Calculated properties

Compound, Case, Theory, Remark, "Nitrogen absorption energy (gas reference: NH3 minus 3/2 H2, negative for exothermic uptake) [eV]", Relative energy (on-surface nitrogen taken as zero) [eV]
subsurface N_i in Rh(111), "1.8 × 10¹⁴ N atoms/cm², most stable position in the 2.15–4.3 Å depth range", RPBE on rescaled rev-vdW-DF2 geometries, the same calculation in rev-vdW-DF2 missed its lab check on pure metals, 2.91, 2.23